DFT results

* Sn_2 cluster on W(110) with a 1/2 ML (2×1) O overlayer in threefold hollows, lowest in energy among the flat-lying isomers: r2SCAN+rVV10 minimum Sn–Sn distance within the cluster 2.97 Å, shortest distance to a surface W atom 2.83 Å, net Bader charge of the cluster 0.53 e, Hirshfeld-partitioned net spin moment on the supported cluster 0.0 μB, cluster adhesion energy referenced to the unrelaxed gas-phase cluster in its supported shape (positive means bound) 4.79 eV